Simulation summary

* Ni adatom on bare TiN(111), Ti-terminated: r²SCAN+rVV10 (remark: this method missed its lab check on metal adatoms; the program warned about an electronic state; the slab's magnetism may be an artefact) adsorption energy relative to the free atom (negative = bound) -4.500 eV
* carbon (space group Fd-3m, #227), substitutional Ni dopant (Ni(C)), overall spin moment 2 μB when the defect charge is 0, 3 μB when it is -1: HISS (remark: the spin is unsure) mass-weighted displacement ΔQ between charge states 0 and -1 0.86 amu^½ Å, maximum atomic displacement between charge states 0 and -1 0.09 Å
* a-SiO2 with 4.1 OH/nm², etch step (*O)3Si(OH) + HF(g) + HF(g) → (*O)2SiF(OH) + *OH + HF(g) (HF breaking the Si-O back bond, with a second HF as the proton's relay), at one SiO₄ unit with initial-state Si–O distances of 1.60, 1.63, 1.64 and 1.64 Å, lateral cell area 1.45 nm²: ωB97M-V//r²SCAN+rVV10 with a CCSD(T) cluster correction (remark: r2SCAN+rVV10 missed its lab check on barriers; one patch of a glass that a learned potential made; one site of one small amorphous model; the surface is metastable, as it has a lower form) forward activation barrier starting from the adsorbed reactant 1.21 eV, transition-state energy relative to the separated reactants 0.34 eV, reverse activation barrier relative to the adsorbed products 1.53 eV
* BF adsorbate on Ru(0001): rev-vdW-DF2 nearest surface Ru distance from adsorbate B 2.15 Å, B-F bond length of the adsorbed species 1.32 Å
* m-HfO2(-111), clean surface, ligand transfer O* + SOCl2 → O-SOCl* + Cl*, which hands Cl to a top Hf atom (originally bonded to 6 O), A = 1.31 nm² per surface cell: RPBE//r²SCAN+rVV10 (remark: not checked against measurements) adsorption energy before reaction (negative if bound) 0.14 eV
* Al7BN8 (space group Cm), P on B's site, an ordered alloy: r²SCAN with HSE06 band edges (remark: the host's gap may be too narrow) trap level Et − Ev (2+/0) 3.44 eV, trap depth Ec − Et (2+/0) 1.64 eV, trap level Et − Ev (0/2−) 4.13 eV, trap depth Ec − Et (0/2−) 0.96 eV
* Si(111), with one F on each top Si atom, etch step (*Si)2SiF2 + HF(g) → (*Si)SiF3 + *SiH (HF breaking the Si-Si back bond; once the site has reacted with 1 F2), 1.15 nm² cell: HSE06-D3(BJ)//r²SCAN+rVV10 (remark: not checked against measurements; an adsorbed atom starts beneath the surface; other bonds change too) E(product) − E(separated reactants) -0.96 eV
* amorphous In-Ga-Zn oxide (In:Ga:Zn = 3:1:2), O atom (bonded to 2 In and 1 Zn at 1.93 to 2.09 Å), defect-free, quenched sample 2: DFT-r2SCAN (remark: such values missed their lab check; a learned potential made the glass) ¹⁷O NMR quadrupolar coupling parameter C_Q 5.15 MHz, asymmetry ηQ of the quadrupole coupling tensor 0.23
* amorphous HfO2 sandwiched between TiN(001) electrodes, added O atom (bonded to 1 Ti at 1.89 Å and 2 Hf at 2.00 to 2.05 Å; 1.7 Å into the amorphous HfO2 from the electrode's outer plane) at interstitial O (1.7 Å into the amorphous HfO2 from the electrode's outer plane) in a stack: PBEsol ΔSCF on r²SCAN geometries (remark: atoms' shifts narrowly missed their lab check; one small model of the interface; the stack has a lower, rebuilt form; includes a wider rearrangement of the stack; atoms move off their sites; the shift's zero is unsure by a few tenths of an eV) O 1s core-level shift relative to the mean binding energy 3 to 5.5 Å from the metal in defect-free amorphous HfO2 -0.81 eV, O 1s core-level shift in the initial-state approximation, referenced to the average over sites 3–5.5 Å from the metal in defect-free a-HfO2 -0.67 eV, final-state relaxation contribution to the O 1s BE shift relative to the average for atoms 3 to 5.5 Å from the metal in pristine amorphous HfO2 -0.14 eV
* gaseous In2I6 in the saturated vapor over solid In2I6, molecular crystal, SG P21/c, 2 f.u./primitive cell, hypothetical packing modeled on the Ga analog: rev-vdW-DF2 (remark: this method missed its lab check on differences between like compounds; melting and decomposition are ignored; the real compound may be bridged, and far less volatile; this functional's sublimation energies depend on the pseudopotentials) mole fraction at the temperature giving a vapor pressure of 1 Torr 0.42
* the second intermediate in the aqueous cleavage of the Si-N bond of Si(NH2)3-NHSiH3 (a cluster model of silicon nitride) by HF2⁻ with NH4⁺, 3 further explicit waters, etchant at 1 mol/L, its parts already together, associative path; at this point: adduct: B3LYP-D4/C-PCM length of the Si–N bond to the leaving group 1.857 Å, length of the new Si-F bond 1.706 Å, bond angle between the newly attached and departing groups 89 deg
* the gas-phase abstraction WCl5 + H → WCl4 + HCl: PBE0-D3(BJ)//ωB97X-D3(BJ) (remark: the same calculation in ωB97M-V missed its lab check on transition metals' reaction enthalpies; strong spin-orbit coupling is left out) enthalpy of reaction at 298 K -165.3 kJ mol⁻¹
* amorphous In-Ga-Zn oxide (In:Ga:Zn = 5:1:6), O atom (bonded to 1 In and 3 Zn; 2.41 Å from the defect) at interstitial H (charge +1; as a hydroxyl; nearest metals Zn at 2.2 Å, Zn at 2.3 Å, Zn at 2.4 Å, In at 2.8 Å and In at 2.9 Å): DFT-r2SCAN (remark: such values missed their lab check; a learned potential made the glass; the sign means little, as η is near 1) ¹⁷O NMR quadrupolar coupling parameter C_Q 1.72 MHz, asymmetry ηQ of the quadrupole coupling tensor 0.94
* isolated neutral B–Ne diatomic system, spin-polarized (unrestricted), lowest state found: scalar-relativistic r²SCAN mean-square total spin ⟨S²⟩ at a distance of 0.6 Å 0.75, mean-square total spin ⟨S²⟩ at a distance of 0.7 Å 0.75, mean-square total spin ⟨S²⟩ at a distance of 0.8 Å 0.76, mean-square total spin ⟨S²⟩ at a distance of 0.9 Å 0.76, mean-square total spin ⟨S²⟩ at a distance of 1 Å 0.76, mean-square total spin ⟨S²⟩ at a distance of 1.1 Å 0.76
* the gas-phase reaction SiCl3N(CH3)2 → CH3NCH2 + SiHCl3: CCSD(T)//PBE0-D3(BJ) (remark: the same calculation in ωB97M-V missed its lab check on main-group barriers) activation enthalpy at 298 K (one step) 322.8 kJ mol⁻¹
* substitutional Ti at the Si site 2.5 Å below the Ni/Si-terminated NiSi(111) surface, shortest axis b, longest axis c: rev-vdW-DF2 (remark: this method missed its lab check on pure metals) reaction energy ΔE for host + Ti(s) → Ti-substituted host + Si(s) 0.34 eV, impurity segregation energy, E(this site) − E(same site type 4.9 Å deep) -0.20 eV